Computed values

| Formula | Theory | Energy relative to the starting structure [eV] |
|---|---|---|
| Si(001) slab with an extra 1 Cl, 3 Ge and 2 Si (config. 655261) | PBEsol | -1.65 |